1. Rb4AuBr3 (Cmmm, no. 65), neutral missing Br atom (v_Br) (site 1 of 2), 32-atom cell, chemical potentials of the pure elements: r2SCAN E_f 4.38 eV
2. SrPt3P (C2/m, no. 12), neutral Pt self-interstitial (Pt_i), 30-atom cell, chemical potentials of the pure elements: r2SCAN E_f 1.05 eV
3. CsTcCl6 (R-3m, no. 166), neutral missing Tc atom (v_Tc), 32-atom cell, chemical potentials of the pure elements: PBEsol E_f 8.03 eV
4. Fe3RhCo2 (P4/mmm, no. 123), neutral missing Rh atom (v_Rh), 24-atom cell, chemical potentials of the pure elements: PET-OMat-S (machine-learned potential) E_f 1.71 eV
5. LaPt (Cmcm, no. 63), neutral missing Pt atom (v_Pt), supercell of 24 atoms, under lanthanum-rich conditions: PET-MAD-S 1.6 (machine-learned potential) E_f -0.10 eV
6. Ti2Co (I4/mcm, no. 140), neutral missing Ti atom (v_Ti), supercell of 24 atoms, under cobalt-rich conditions: HSE06 (remark: doubtful: it includes the strain energy of another functional's geometry) E_f 2.37 eV
7. In4GaP3Sb2 (I-4m2, no. 119), neutral missing Sb atom (v_Sb), 30-atom cell, chemical potentials of the pure elements: PBEsol E_f 1.44 eV
8. Y4Ga2O (I4/mmm), neutral O vacancy, 35-atom cell, from the pure elements: HSE06 (remark: doubtful: it includes the strain energy of another functional's geometry) E_f 6.17 eV
9. Sn2Pt3SSe9 (P3m1), neutral Se-on-Pt antisite (site 1 of 3), 45-atom cell, from the pure elements: HSE06+D3(BJ) (remark: doubtful: it includes the strain energy of another functional's geometry) E_f 2.21 eV
10. Ga3Al3N4As2 (P3m1, no. 156), neutral missing Ga atom (v_Ga) (next to 4 N), 36-atom cell, chemical potentials of the pure elements: r2SCAN+SOC E_f 0.92 eV
11. CaLaAgSe3 (P21/m), neutral Ag vacancy, 24-atom cell, from the pure elements: optB88-vdW E_f 0.77 eV
12. SrTi2Nb2O6 (P4/mmm, no. 123), neutral missing Ti atom (v_Ti), 44-atom cell, chemical potentials of the pure elements: SCAN+rVV10 (remark: doubtful: it includes the strain energy of another functional's geometry) E_f 5.15 eV
13. SrLa3Au4 (P4/mmm, no. 123), neutral Sr-on-La antisite (Sr_La) (site 2 of 3), 32-atom cell, chemical potentials of the pure elements: r2SCAN E_f 0.05 eV
14. AgBi2O3F (P2_1/m, no. 11), neutral missing Bi atom (v_Bi) (next to 5 O), 28-atom cell, chemical potentials of the pure elements: PBEsol E_f 5.56 eV
15. Y2CoZn (P4/mmm), neutral Y-on-Zn antisite, 32-atom cell, from the pure elements: r2SCAN E_f 2.02 eV
16. MnCu4ZnAl2 (P4/mmm, no. 123), neutral Zn-on-Cu antisite (Zn_Cu), 32-atom cell, chemical potentials of the pure elements: PET-OMat-S (machine-learned potential) E_f 0.34 eV
17. CaY2Cu6 (P6/mmm), neutral Cu vacancy, 27-atom cell, from the pure elements: PET-MAD-S 1.6 (machine-learned potential) E_f 0.75 eV
18. InAl3AsSb3 (Pm, no. 6), neutral missing In atom (v_In), 32-atom cell, chemical potentials of the pure elements: HSE06 (remark: doubtful: it includes the strain energy of another functional's geometry) E_f 2.77 eV
19. NbSn3S8, neutral Nb-on-Sn antisite (Nb_Sn) (site 1 of 2) in a sheet, 36-atom cell, chemical potentials of the pure elements: MACE-MPA-0 (machine-learned potential) E_f -1.65 eV
20. La2Rh3GaSi4 (P-4m2), neutral Rh vacancy (5-fold site), 30-atom cell, from the pure elements: TM (remark: doubtful: it includes the strain energy of another functional's geometry) E_f 2.34 eV
21. CaY2HfAs4 (P2/m), neutral Y vacancy (site 1 of 2), 32-atom cell, from the pure elements: r2SCAN E_f 5.87 eV
22. Hf3TiSe4Te4 (P3m1, no. 156), neutral Hf-on-Te antisite (Hf_Te) (site 4 of 4), 36-atom cell, chemical potentials of the pure elements: r2SCAN+SOC (remark: doubtful: it includes the strain energy of another functional's geometry) E_f 3.65 eV
23. Sc4RhPd2In (R-3m, no. 166), neutral Pd-on-In antisite (Pd_In), 32-atom cell, chemical potentials of the pure elements: optB88-vdW (remark: doubtful: it includes the strain energy of another functional's geometry) E_f -0.99 eV
24. Ti5Mo3N4 (Pmm2, no. 25), neutral missing N atom (v_N) (next to 5 Mo and 1 Ti), 24-atom cell, chemical potentials of the pure elements: MACE-MPA-0 (machine-learned potential) E_f 1.96 eV
25. Ni3InSnSe2 (R-3m), neutral Sn-on-Ni antisite, 28-atom cell, from the pure elements: optB88-vdW (remark: doubtful: it includes the strain energy of another functional's geometry) E_f 2.72 eV
26. YPdTl (P31m, no. 157), neutral Pd-on-Tl antisite (Pd_Tl), 27-atom cell, chemical potentials of the pure elements: PET-OMat-S (machine-learned potential) E_f -0.37 eV
27. K2HfTaO6 (Fm-3m), neutral Hf vacancy, 40-atom cell, from the pure elements: PET-MAD-S 1.6 (machine-learned potential) E_f 19.66 eV
28. In5GaTeSe5 (P3m1, no. 156), neutral Ga-on-In antisite (Ga_In) (site 4 of 5), 36-atom cell, chemical potentials of the pure elements: r2SCAN+D3(BJ) E_f 0.09 eV
29. Mg14YSn (P-6m2, no. 187), neutral Sn-on-Mg antisite (Sn_Mg) (next to 12 Mg), 32-atom cell, chemical potentials of the pure elements: AM05 (remark: doubtful: it includes the strain energy of another functional's geometry) E_f -0.35 eV
30. YScAs2O8 (I-4m2, no. 119), neutral missing O atom (v_O) (site 2 of 2), 48-atom cell, chemical potentials of the pure elements: MACE-MPA-0+D3(BJ) (machine-learned potential) E_f 2.55 eV
31. MgMnPd14 (P4/mmm), neutral Pd vacancy (site 4 of 5), 32-atom cell, from the pure elements: r2SCAN E_f 1.39 eV
32. In2Al2AsSb3 (P1, no. 1), neutral As-on-Sb antisite (As_Sb) (next to 3 Al and 1 In), 32-atom cell, chemical potentials of the pure elements: PBEsol E_f -0.41 eV